MgZrIrAl [F-43m, #216] by PET-OMat-S (machine-learned potential) -> E_f -0.65 eV per atom
LaAuTe [P4/nmm, #129] by DFT-PBEsol -> E_f -1.11 eV per atom